First-principles data

formula & space group & method & p-type Seebeck coefficient S (10¹⁹ cm⁻³, 600 K, AMSET) [μV/K] & AMSET-calculated p-type mobility at 600 K along the axis with the second-highest mobility [cm² V⁻¹ s⁻¹] & intrinsic hole–polar-phonon scattering rate at 600 K [per ps] & Fröhlich scattering fraction for holes in the impurity-free crystal at 600 K [%] & p-type power factor anisotropy at 600 K (AMSET, best-axis peak over worst-axis value at the same doping) & maximum p-type power factor along the best axis at 600 K from AMSET [μW/(cm K²)] \\
\hline
SrTe$_2$ & I4/mcm & AMSET without the carriers' screening of phonons (r2SCAN's bands fitted to HSE06's, with spin-orbit coupling) & 296 & 43 & 142.7 & 97 & 8.0 & 9.0 \\